r²SCAN predicts that AgCu2NbTe4 (P-42m) has a ρ of 6.10 g/cm^3, a signed distance to the hull of all other phases (positive above) of -6 meV per atom and a cohesive energy of the solid of 3.62 eV/atom.
r²SCAN+rVV10 gives a (001)-oriented monoclinic vanadium pentoxide surface (C2/m) an ionisation potential from a semi-local functional of 9.50 eV and a CBM depth below vacuum (semi-local functional) of 7.17 eV. In the lab, V2O5 (Pmmn) shows an electron affinity of 6.46 eV.
r²SCAN+rVV10 predicts that hexagonal HgNbS2 (P63/mmc) has a V/N of 20.9 A^3/atom.
r²SCAN+rVV10 predicts that rhombohedral ordered Ba0.5Sr0.5S (R-3m) has a bulk modulus B_0 of 50 GPa.
r²SCAN gives trigonal HfTi2CN2 (P-3m1) a V/N of 10.5 A^3/atom.
r²SCAN predicts that tetragonal Zr2SiAsS2 (P-4m2) has a ρ of 5.49 g/cm^3, a signed distance to the hull of all other phases (positive above) of 68 meV per atom, a cohesive energy of the solid of 5.46 eV/atom and an electronic DOS g(E_F) of 0.31 per eV per atom.
r²SCAN+rVV10 predicts that hexagonal Cs2La2S3 (P-6m2) has a ρ of 4.20 g/cm^3, a signed distance to the hull of all other phases (positive above) of 45 meV per atom, a cohesive energy of the solid of 4.66 eV/atom and an electronic DOS g(E_F) of 0.42 per eV per atom.
r²SCAN gives Mg2HfGe5Se12 (P312) a magnetic moment of 0.00 μB per atom.
r²SCAN predicts that orthorhombic Hg2CdZnS4 (Pmm2) has a ρ of 6.09 g/cm^3, a signed distance to the hull of all other phases (positive above) of 33 meV per atom and a cohesive energy of the solid of 2.45 eV/atom.
r²SCAN gives triclinic Zr3SbO8 (P1) a ρ of 5.94 g/cm^3, a signed distance to the hull of all other phases (positive above) of 59 meV per atom and a cohesive energy of the solid of 6.65 eV/atom.
r²SCAN+rVV10 predicts that SrAg2Sn2Cl8 (Pnn2) has a V/N of 27.3 A^3/atom.
r²SCAN, with faces that a learned potential relaxed and DFT didn't predicts that trigonal K2Mg3Mo6O16 (P-3m1) has a 5 nm particle formation energy from slabs optimized with a machine learning potential rather than DFT of -2.213 eV/atom.
HSE06 with spin-orbit coupling gives Li3Nb2VO6 (Cmcm) an offset of the lowest direct bandgap above the fundamental bandgap (HSE06 hybrid functional with spin–orbit interaction) of 0.00 eV and a spin–orbit lowering of the HSE06 gap E_g of 0.00 eV.
HSEsol predicts that rhombohedral Mg6Zn7InTe7Se7 (R3) has a ρ of 4.68 g/cm^3 and a signed distance to the hull of all other phases (positive above) of 70 meV per atom.
r²SCAN+rVV10 gives a (02-21)-oriented rhombohedral LaBN2 surface (R-3c) a surface formation energy of 1.60 J m-2.
HSE gives monoclinic SrGeN2 (P21/c) a calculated minimum direct band gap of 4.01 eV and a calculated fundamental gap including spin–orbit effects of 3.94 eV.
r²SCAN predicts that monoclinic La2CdAs4 (Cm) has an E_f of -1.08 eV/atom.
r²SCAN gives a (0001)-oriented trigonal Ba5SrMg2Si4O16 surface (P3m1) a surface formation energy of 0.89 J m-2.
GGA-PBEsol predicts that orthorhombic NdNiGe (Pnma) has a V/N of 18.4 A^3/atom.
r²SCAN predicts that Lu27In7ZrN35H (P1) has a magnetic moment of 0.00 μB per atom.
r²SCAN+rVV10 predicts that monoclinic RbGaSe3 (Cc) has a magnetic moment of 0.00 μB per atom.
r²SCAN predicts that rhombohedral Ti5Nb3B8C4 (R3m) (ISPIN = 1) has a V/N of 9.5 A^3/atom.
r²SCAN+rVV10 predicts that orthorhombic Rb2CaSe2 (Ibam) has an E_f of -1.62 eV/atom.
r²SCAN predicts that trigonal TaIr3Pd2 (P-3m1) has a modulus of rigidity of 137 GPa and a tensile modulus of 353 GPa.
r²SCAN gives triclinic Nb4O9(O2) (P1) a calculated energy gap of 2.71 eV.
r²SCAN+rVV10 gives Si7C7H4 (Amm2) a magnetic moment of 0.00 μB per atom.
r²SCAN+rVV10 gives a (111)-oriented tetragonal lithium indium diselenide surface (P-4m2) a surface formation energy of 0.61 J m-2.
r²SCAN predicts that rhombohedral Ba3Bi2Al2O3 (R32) has a bulk modulus B_0 of 42 GPa.
r²SCAN+rVV10 predicts that the (10-1) surface of Na2SnS3 (C2/m) has a surface formation energy of 0.42 J m-2.
HSE gives orthorhombic AgB3O5 (P21212) an E_f of -2.10 eV/atom.
r²SCAN gives orthorhombic KCo3O6 (Pmm2) a V/N of 12.9 A^3/atom.
HSE predicts that trigonal SrLa2GeTe2 (P-3m1) has a calculated energy gap of 0.27 eV.